DFT results

GGA-PBEsol gives tetragonal zirconium arsenide Zr$_{2}$As (space group I4/mmm) a volume per atom of 19.1 Å^3/atom.

GGA-PBEsol gives monoclinic Sc$_{2}$InTe$_{2}$S$_{2}$ (space group C2/m) a formation energy per atom of -1.19 eV atom⁻¹.